HSE06 gives an N vacancy near the interface of Si3N4 on Si(111) (3.2 Å into the amorphous Si3N4 from interface 1, at a site bonded to 3 Si) (remark: one site in one model; this method missed its lab check) a vertical charge transition level above the Si VBM (charge +1 → 0) of 1.00 eV, a lattice relaxation energy following the vertical +1 → 0 transition of 0.71 eV, a vertical charge transition level above the Si VBM (charge 0 → +1) of -0.28 eV, a lattice relaxation energy following the vertical 0 → +1 transition of 0.58 eV and a ΔQ (+1/0) of 2.1 amu^½ Å.
HSE06 predicts that V_O near the SiO2/Si(110) interface (within a-SiO2, 2.6 Å beyond interface 2, first shell of 2 Si) (remark: one site in one model; one charge is only metastable; the carrier is trapped on other atoms nearby; its rebonding leaves an atom further out short of a bond; this method missed its lab check; includes rebonding) has a vertical charge transition level above the Si VBM (charge +1 → 0) of 1.25 eV, a lattice relaxation energy following the vertical +1 → 0 transition of 2.31 eV and a ΔQ (+1/0) of 16.2 amu^½ Å.
HSE06 predicts that a vacancy on the Si site near the interface of the HfO2/SiO2 layers on Si(110) (2.7 Å into the Si from interface 4, the lower (110) face of Si against SiO2, at a site bonded to 4 Si) (remark: one site in one model; one charge is only metastable; a nearby site is lower; a lower state of another sort isn't counted; not converged with the cell's size; this method missed its lab check) has a vertical charge transition level above the Si VBM (charge +2 → +1) of 0.19 eV, a lattice relaxation energy following the vertical +2 → +1 transition of 0.20 eV and a ΔQ (+2/+1) of 2.0 amu^½ Å.
HSE06 predicts that a silicon monovacancy near the interface of Si2N2O with the (001) face of silicon (Si side of interface 1, 7.8 Å in, site bound to 4 Si) (remark: one site in one model; a nearby site is lower; a lower state of another sort isn't counted; this method missed its lab check) has a vertical charge transition level above the Si VBM (charge 0 → -1) of 1.09 eV, a lattice relaxation energy following the vertical 0 → -1 transition of 0.32 eV, a vertical charge transition level above the Si VBM (charge -1 → 0) of 0.40 eV, a lattice relaxation energy following the vertical -1 → 0 transition of 0.37 eV and a ΔQ (0/-1) of 7.3 amu^½ Å.
HSE06 gives an N vacancy near the interface of Si4O5N2 on Si(001) (3.0 Å into the amorphous Si4O5N2 from interface 2, at a site bonded to 3 Si) (remark: one site in one model; the defect moves or rebonds away from this site; its rebonding leaves an atom further out short of a bond; this method missed its lab check) a vertical charge transition level above the Si VBM (charge 0 → -1) of 1.00 eV, a lattice relaxation energy following the vertical 0 → -1 transition of 0.40 eV and a ΔQ (0/-1) of 2.5 amu^½ Å.